DFT results

Si vacancy with added 2 H near the interface of SiO2 on the polar faces of 4H-SiC, at a depth of 0.7 Å in 4H-SiC, measured from interface 1 between its Si face (0001) and SiO2; TASK (remark: one site in one model; a broken-symmetry spin state; the same calculation in HSE06 missed its lab check); (0/-1) charge transition level above the VBM of 4H-SiC 1.07 eV